GeSi$_7$Ta$_2$W$_2$ (Cm), As$_\text{Ge}$ defect, 1 in every 4 substituted
functional: r2SCAN+D3(BJ)-ATM
remark: doubtful: it includes the strain energy of another functional's geometry
substitution energy E$_{sub}$: -0.3 eV

Ga4AlP2As3 (R3m)
functional: PET-OMat-S (machine-learned potential)
heat of formation: -0.4 eV per atom

Al$_6$As$_5$P (Pm)
functional: PBEsol
heat of formation: -0.5 eV per atom

YGaO$_3$ (yttrium gallium oxide) (R32)
functional: LDA
V/N: 12 Å³/atom